{"formula": "Zr2VRe3", "sg": "P63/mmc", "xc": "PBE", "a-axis lattice constant [Å]": 5.304, "c-axis lattice parameter [Å]": 8.509}
{"formula": "TiMoCu2", "sg": "P4mm, no. 99", "xc": "optB88-vdW", "density of states within about 0.2 eV of the Fermi energy [states/eV per atom]": 1.092, "average electron speed at the Fermi level [10⁵ m/s]": 2.091}
{"formula": "α-TiNBr", "sg": "Pmmn", "case": "-1.5% biaxial strain in the (001) plane", "xc": "LDA", "lowest q = 0 optical phonon frequency ν_opt (minus sign if imaginary) [cm-1]": 74.33}
{"formula": "Na3SrYSe4", "sg": "P-43m, no. 215", "case": "on the lattice of Na3CaYSe4", "xc": "PBE", "directionally averaged hole effective mass (harmonic mean) [m_e]": 1.187}